Simulation summary

Cs5TaCu2P4 (space group P2_1/c), temperature: 300; Boltzmann equation in PET-MAD, on a structure that the potential relaxed and DFT didn't; mean lattice thermal conductivity at 300 K by the Boltzmann equation in a learned potential 0.23 W/(m K); lattice thermal conductivity in its best direction at 300 K by the Boltzmann equation in a learned potential 0.35 W/(m K); lattice thermal conductivity in its worst direction at 300 K by the Boltzmann equation in a learned potential 0.16 W/(m K); ratio of the best direction's lattice thermal conductivity to the worst's at 300 K by the Boltzmann equation in a learned potential 2.14; mean lattice thermal conductivity with one isotope of each element at 300 K by the Boltzmann equation in a learned potential 0.24 W/(m K); mean width of the phonons, as a share of their frequency, at 300 K by the Boltzmann equation in a learned potential 5.9 %
TiSrN$_{2}$ (space group No. 129); r2SCAN, of the electrons alone, at long wavelengths; birefringence 0.174; refractive index 2.696
Cu$_{4}$NaAs (space group No. 63); r2SCAN+rVV10, from the optical spectrum; plasma energy of the free electrons 4.47 eV
nitronium hexafluorobromate (space group No. 148); the Bethe-Salpeter equation for an X-ray absorption spectrum (on r2SCAN's bands); cross-section at the first peak of the N K edge by the Bethe-Salpeter equation 15.385 Mb
HgCd(SeCN)4 (space group I-4); r²SCAN; net moment 0.00 μB/atom
AlAg$_{2}$LaS$_{4}$ (space group No. 121); r²SCAN; volume 21.6 Å³/atom
Al$_{2}$LiKSb$_{2}$ (space group No. 187); r2SCAN+rVV10; volume 27.4 Å³/atom
zirconium(III) bromide (space group No. 193); r2SCAN+D4; density 4.34 g/cm³; energy above competing phases 5 meV/atom; vs experiment: density 4.52 g/cm³ (hexagonal)
cesium hexaiodohafnate (space group No. 164); DD-r2SCANH with spin-orbit coupling; calculated band gap 3.71 eV
MoLi$_{2}$F$_{5}$ (space group No. 87); r2SCAN+U; density 3.35 g/cm³; energy above competing phases 82 meV/atom
Ti$_{4}$CaCN$_{4}$ (space group No. 166); r²SCAN; density 4.80 g/cm³; cohesive energy 6.39 eV/atom; states at Fermi level 0.287 per eV per atom
GeAsP (space group Pmc21); r2SCAN+rVV10; density-of-states mass of the electrons 1.63 mₑ; electron mass in the lightest direction 0.28 mₑ; electron mass in the heaviest direction 1.32 mₑ; electrons' distance to the next band at their edge 0.49 eV; density-of-states mass of the holes 2.61 mₑ; hole mass in the lightest direction 0.51 mₑ
AlZr$_{2}$B$_{2}$ (space group No. 187); r²SCAN; volume 14.5 Å³/atom
AgBr (space group P-3m1); HSE06 with spin-orbit coupling; excess of the least direct gap over the band gap by HSE06 with spin-orbit coupling 0.00 eV; narrowing of HSE06's band gap by spin-orbit coupling 0.08 eV
Ba$_{2}$LiNaF$_{6}$ (space group No. 225); DD-r2SCANH with spin-orbit coupling; calculated band gap 11.33 eV
AgK$_{3}$Br$_{4}$ (space group No. 160); r2SCAN+rVV10; volume 34.0 Å³/atom
Bi$_{2}$CoZr$_{6}$ (space group No. 189); r²SCAN; net moment 0.00 μB/atom
SnHg$_{2}$Li (space group No. 123); r²SCAN; calculated band gap 0.00 eV
Cs$_{2}$PoO$_{3}$ (space group No. 14); DD-r2SCANH with spin-orbit coupling; calculated band gap 5.73 eV
K2Ge(OH)6 (space group R-3); r²SCAN; energy of formation -1.44 eV/atom
elpasolite-type K2NaGaF6 (space group Fm-3m); r2SCAN, of the electrons alone, at long wavelengths; refractive index 1.416; birefringence 0.000
lithium aluminum tetrabromide (space group No. 11); HSE; calculated least direct gap 5.85 eV
ZnZr$_{2}$ (space group No. 139); GGA-PBEsol; net moment 0.00 μB/atom
TaNbS (space group P4/nmm); r2SCAN+rVV10; volume 16.9 Å³/atom
Ni$_{2}$ScSi$_{2}$ (space group No. 139); r²SCAN; density 5.29 g/cm³; energy above competing phases -36 meV/atom; cohesive energy 5.34 eV/atom; states at Fermi level 0.68 per eV per atom
BiNaCs$_{2}$ (space group No. 216); r2SCAN+rVV10; density 4.98 g/cm³; energy above competing phases 35 meV/atom; cohesive energy 1.80 eV/atom
LiSrP (space group Pnma), gap: HSE06, wavelength: 589, thickness: 500; r2SCAN+rVV10 with independent particles and HSE06's gap, where absorption reaches 1 per μm; photon energy at which absorption reaches 1 per μm 2.37 eV
BiGa$_{3}$In$_{2}$Ba$_{5}$ (space group No. 187); r²SCAN; density 5.97 g/cm³; cohesive energy 3.03 eV/atom; states at Fermi level 0.209 per eV per atom
HgClO$_{2}$Br (space group No. 1); r²SCAN; net moment 0.00 μB/atom
Nb$_{3}$Sc$_{2}$ (space group No. 139); GGA-PBE; density 6.02 g/cm³; energy above competing phases 207 meV/atom; cohesive energy 5.63 eV/atom; states at Fermi level 1.54 per eV per atom
LiSb$_{5}$S$_{8}$ (space group No. 2); r2SCAN+rVV10; calculated band gap 1.43 eV
Ni$_{2}$La$_{3}$CaN$_{2}$ (space group No. 38); r²SCAN; net moment 0.00 μB/atom